With r²SCAN, we obtain for an O atom (bonded to 3 In and 1 Ga; 3.37 Å from the defect) at interstitial H (charge -1; as H on metal; nearest metals In at 1.7 Å, Zn at 2.5 Å, Ga at 2.7 Å, Ga at 2.7 Å and Ga at 3.6 Å) in melt-quenched amorphous InGaZnO4 (quench rate 3 K/ps) (remark: such values missed their lab check; a learned potential made the glass; usually not the lowest form at this charge; includes a lasting rearrangement of the glass) a nuclear quadrupole coupling constant C_Q of ¹⁷O of 2.90 MHz and an EFG asymmetry parameter η of 0.75.